{"compound": "SnGe2C3Si2", "space_group": "P1", "method": "HSE", "formation energy [eV per atom]": 0.40}
{"compound": "Rb₄HClBr₂", "space_group": "P2/m", "method": "r2SCAN-L", "formation energy [eV per atom]": -1.59}
{"compound": "Mn₃Co₂PtNi₂", "space_group": "Fmmm", "method": "HSE", "remark": "doubtful: the cell isn't fully relaxed", "formation energy [eV per atom]": -0.28}
{"compound": "HfSiC2", "space_group": "P63mc", "method": "r²SCAN", "remark": "doubtful", "formation energy [eV per atom]": -0.21}